According to optB88-vdW//rev-vdW-DF2, CCHCHCC(ads) → CHCHC(ads) + C2(ads) on Ru(10-15) (remark: the same calculation in rev-vdW-DF2 missed its lab check) has an activation barrier from the adsorbed reactant of 0.94 eV.